First-principles data

transition-state theory on r2SCAN+rVV10 predicts that one Pt adatom at the triangular-microfaceted B step of the Au(111) surface (remark: this method missed its lab check on barriers; the adatom is metastable, as it's lower once it enters or rearranges the surface; the prefactor is assumed, and may be tenfold off) has a rate per path of descending the step by exchange (25 °C) of 1.5e+09 s⁻¹, a rate per path of descending the step by exchange (100 °C) of 6.1e+09 s⁻¹, a rate per path of descending the step by exchange (250 °C) of 3e+10 s⁻¹ and a rate per path of descending the step by exchange (400 °C) of 7.2e+10 s⁻¹.